Compound & Symmetry & Case & Theory & Result & measured \\
\hline
rhombohedral ordered Hf0.5Zr0.5C & R3m & - & DFT-PBE & density 7.503 g/cm³; mean distance to the nearest neighbour 2.187 Å; lattice constant a 3.582 Å; lattice constant c 17.55 Å; mean distance from the Zr site to its 4 nearest neighbours 2.200 Å & - \\
cubic CsI (caesium iodide) & Fm-3m & (001) in-plane biaxial strain of -1.5% & DFT-PBEsol & density 3.969 g/cm³; mean distance to the nearest neighbour 3.765 Å; shortest distance from Cs to its first shell of neighbours 3.765 Å; longest distance from Cs to its first shell of neighbours 3.834 Å; strain normal to the (001) plane 0.316 % & unstrained CsI (Pm-3m): density = 4.51 g/cm³ (298 K, unactivated) \\
Ca2SbF & R-3m & - & DFT-PBE & density 3.631 g/cm³; mean distance to the nearest neighbour 2.939 Å; lattice constant a 4.503 Å; lattice constant c 17.26 Å; mean distance from the Sb site to its 6 nearest neighbours 3.044 Å & - \\
monoclinic GaIn2SbAs2 & Cm & - & DFT-PBEsol & density 5.593 g/cm³; mean distance to the nearest neighbour 2.559 Å; lattice constant a 14.28 Å; lattice constant b 4.299 Å; lattice constant c 6.092 Å; β of the conventional cell 115.0 ° & - \\
BaSnTi2O6 & Pmm2 & - & DFT-PBEsol & density 5.903 g/cm³; mean distance to the nearest neighbour 2.002 Å; lattice constant a 3.909 Å; lattice constant b 5.639 Å; lattice constant c 5.714 Å; mean distance from the Sn site to its 12 nearest neighbours 2.825 Å & - \\
monoclinic ScSb3SeTe5 & Pm & - & PBE+D3(BJ) & density 6.268 g/cm³; mean distance to the nearest neighbour 2.877 Å; lattice constant a 7.252 Å; lattice constant b 4.159 Å; lattice constant c 10.19 Å; β of the conventional cell 103.8 ° & - \\
HfSi3O8 & Fmm2 & - & DFT (r2SCAN) & density 2.670 g/cm³; mean distance to the nearest neighbour 1.635 Å; lattice constant a 5.444 Å; lattice constant b 12.90 Å; lattice constant c 13.84 Å; mean distance from the Hf site to its 4 nearest neighbours 1.919 Å & - \\
KNaAgI3 & Pmm2 & - & DFT-PBEsol & density 4.009 g/cm³; mean distance to the nearest neighbour 3.025 Å; lattice constant a 4.456 Å; lattice constant b 4.464 Å; lattice constant c 11.46 Å; mean distance from the Na site to its 4 nearest neighbours 3.038 Å & - \\
monoclinic SnHf5N6 & C2/m & - & DFT-PBEsol & density 12.64 g/cm³; mean distance to the nearest neighbour 2.232 Å; lattice constant a 5.615 Å; lattice constant b 9.654 Å; lattice constant c 5.621 Å; β of the conventional cell 109.2 ° & - \\
trigonal InBNAs & P3m1 & - & rev-vdW-DF2 & density 5.971 g/cm³; mean distance to the nearest neighbour 2.114 Å; lattice constant a 2.975 Å; lattice constant c 15.57 Å; mean distance from the As site to its 3 nearest neighbours 2.031 Å & - \\
cubic barium metastannate & - & - & DFT-PBEsol & density 7.140 g/cm³; mean distance to the nearest neighbour 2.239 Å; lattice constant a 4.135 Å; mean distance from the Ba site to its 5 nearest neighbours 2.924 Å & density = 7.24 g/cm³ (cubic, 298 K), a = 4.1 Å (perovskite) \\
BeIBr & Ima2 & - & PBE+D3(BJ) & density 3.932 g/cm³; mean distance to the nearest neighbour 2.266 Å; lattice constant a 5.722 Å; lattice constant b 5.879 Å; lattice constant c 10.84 Å; mean distance from the I site to its 2 nearest neighbours 2.410 Å & - \\